Within r²SCAN+rVV10, polar orthorhombic HfO2 (space group 29) with cation-site Y at 6.25% and compensating O vacancies on 1.56% of the O sublattice ((111)-oriented film at -1% epitaxial strain, biaxial, one Hf30Y2O63 special quasirandom structure, uniform switching through the Pbcm phase, oxygen ions passing through the cation planes) (remark: not checked against measurements) is found to have a polarization reversal barrier of 158.9 meV per formula unit, an energy of the switched state relative to the initial state, with the dopant sites unchanged of 6.0 meV per formula unit, a spontaneous polarisation along c, taken as half the switched charge of 66.7 μC/cm2 and an out-of-plane component of the spontaneous polarization (Ps) of 39.3 μC/cm2.